rVV10 run on triclinic C₆H₈O₄ (space group P1, no. 1) (remark: doubtful) finished: electron effective mass = 2.54 m_e
r2SCAN+D3(BJ) run on HfSeS4 (space group P2/m) finished: electron effective mass = 0.23 m_e
rev-vdW-DF2 run on monoclinic LuInCl₆ (space group C2/c, no. 15) finished: electron effective mass = 0.84 m_e
r2SCAN run on monoclinic Au₂CdSiS₂Se₂ (space group C2, no. 5) finished: electron effective mass = 0.32 m_e
TASK run on orthorhombic Cl (space group Cmce, no. 64), at 6 GPa finished: electron effective mass = 9.13 m_e
LDA run on monoclinic C₆H₄ClNO (space group P2₁, no. 4), at 0.5 GPa finished: electron effective mass = 5.35 m_e
r2SCAN run on Ba2PbMoO6 (space group C2/m) (remark: doubtful) finished: electron effective mass = 0.62 m_e
rev-vdW-DF2 run on tetragonal RuBi₄Br₂ (space group I4/m, no. 87), +3% biaxial strain in the (110) plane, other dimensions held finished: electron effective mass = 0.68 m_e
PBEsol run on trigonal ordered Si₀.₅Sn₀.₅ (space group P3m1, no. 156), -1.5% biaxial strain in the (0001) plane finished: electron effective mass = 0.27 m_e
mBEEF run on monoclinic CaNaAuGeS₄ (space group C2, no. 5), -3% biaxial strain in the (010) plane finished: electron effective mass = 0.59 m_e
r2SCAN run on orthorhombic Sb₂SeO₆ (space group Ccce, no. 68) (remark: doubtful) finished: electron effective mass = 0.60 m_e
r2SCAN+rVV10 run on tetragonal Pb₃Cd₂S₅ (space group I4/mmm, no. 139), +0.75% biaxial strain in the (100) plane finished: electron effective mass = 0.26 m_e